Computed values

Q: What does PBE+D3 give for Si8C7Ge in Pm (remark: doubtful: it includes the strain energy of another functional's geometry)?
A: The formation energy from the elements is -0.02 eV per atom.

Q: What does DFT (PBE) give for Zn₅Ge in R32?
A: The formation energy from the elements is 0.10 eV per atom.

Q: What does DFT (PBEsol) give for CuSbS₂ in R3̄m?
A: The formation energy from the elements is -0.16 eV per atom.
In experiments on CuSbS2 (Pnma), the formation enthalpy is -119 kJ/mol (298 K, EMF).

Task: estimate the DFT (PBE) result for W₂Hf₂S₃Te₅ in Pm (remark: doubtful: it includes the strain energy of another functional's geometry).
Answer: formation energy from the elements -0.59 eV per atom

Task: estimate the PBE+U result for Cd₂CrP₂O₉ in Cc.
Answer: formation energy from the elements -2.19 eV per atom

Task: estimate the r²SCAN+rVV10 result for Hf₂PtSe₄Te₂ in P3m1 (remark: doubtful: it includes the strain energy of another functional's geometry).
Answer: formation energy from the elements -0.97 eV per atom

Task: estimate the DFT (PBEsol) result for BiFeO₃ in R3c (spins ferromagnetic).
Answer: formation energy from the elements -1.21 eV per atom

Task: estimate the rev-vdW-DF2 result for As₄SeO in Pc.
Answer: formation energy from the elements -0.12 eV per atom